AlFeY2O6 (space group No. 123) by PET-OMat-S (machine-learned potential) (remark: without LO-TO splitting) → top zone-centre optical mode 810 cm⁻¹
ordered Hf0.5Zr0.5 (space group No. 187) by SevenNet-l3i5 (machine-learned potential) → formation energy per atom 0.00 eV atom⁻¹